We ran DFT (r2SCAN) on Ba3Au2Zn2P4 (space group P-3m1) and found that its calculated bandgap is 0.0 eV.
We ran DFT (r2SCAN) on Zr3FeZn2 (space group Cmmm) and found that its average Zr Bader charge is 1.19 e, its average Fe Bader charge is -1.35 e and its average Zn Bader charge is -1.12 e.
When MgIr2Al (space group P4/mmm) is calculated with DFT (r2SCAN), the worst-axis resistivity scaling figure of merit ρ0 × λ is 10.4 ×10⁻¹⁶ Ω m².
When AgCuPtO4 (space group C2/m) is calculated with DFT (r2SCAN), the elastic stiffness C11 is 187 GPa, the elastic stiffness C12 is 117 GPa, the elastic stiffness C13 is 111 GPa, the elastic stiffness C22 is 277 GPa, the elastic stiffness C23 is 106 GPa and the elastic stiffness C33 is 182 GPa.
When BiIn2Se4 (space group Imma) is calculated with r²SCAN+rVV10, the elastic stiffness C11 is 66.8 GPa, the elastic stiffness C12 is 43.1 GPa, the elastic stiffness C13 is 45.3 GPa, the elastic stiffness C22 is 71.2 GPa, the elastic stiffness C23 is 52.1 GPa and the elastic stiffness C33 is 62.8 GPa.
When Ba6P2NSe (space group P21/c) is calculated with r²SCAN+rVV10, the calculated bandgap is 0.0 eV.
We ran r²SCAN+rVV10 on C4H10Co2Cs2O12P4 (space group P21/c) and found that its Cs-site Vzz is 9.50 ×10²¹ V/m², its Cs quadrupolar asymmetry parameter ηQ is 0.42, its absolute value of the nuclear quadrupole coupling constant of cesium is 0.788 MHz, its highest nuclear quadrupole resonance frequency of cesium is 0.166 MHz, its Co-site Vzz is -1.01 ×10²¹ V/m² and its Co quadrupolar asymmetry parameter ηQ is 0.19.
We ran r²SCAN+rVV10 on PTeSe3 (space group P21/c) and found that its me* is 1.00 m₀.
When Cu2Pd3O8 (space group C2/m) is calculated with r²SCAN+U, the maximum spin moment within an atomic sphere is 0.69 μB.
When Am2Ta2O7 (space group Fd-3m) is calculated with DFT (r2SCAN), the μ_0M_s is 1.09 T and the spin polarization ratio at the Fermi level is 99 %.
We ran r²SCAN+rVV10 on K2BaPaTe4 (space group P2/m) and found that its hole effective mass along b is 19 m₀.
Measurements on Zr2Al (phase not stated) find a density of 5.654 g/cm³ (X-ray density). We ran DFT (r2SCAN) on Zr2Al (space group I4/mcm) and found that its modulus of rigidity is 47.5 GPa, its E is 124 GPa, its Poisson coefficient is 0.30, its calculated density is 5.51 g cm⁻³, its bulk modulus of elasticity is 104 GPa and its universal anisotropy factor AU is 1.1.